Calculated properties

Bi3SbTe6 (space group Pm), nanosheet, 1 monolayer by PBEsol+D3 => ionisation energy 5.30 eV
tetragonal WSi2 (space group I4/mmm), Ni substituting for Si, under -3.6% of biaxial strain in the (001) plane, 10% Ni by GGA-PBEsol => average DOS within approximately ±0.4 eV of the Fermi level 0.355 states/eV per atom
PdTiSi2 (space group Pmn2_1), (100) face, 9.8 Å thick layer by GGA-PBE => work function 4.43 eV
Ge3Si11 (space group Cm), neutral vacant Ge site (VGe) (site 2 of 3), 56-atom supercell, Ge-rich conditions by GGA-PBE (remark: doubtful: it includes the strain energy of another functional's geometry) => formation energy 2.86 eV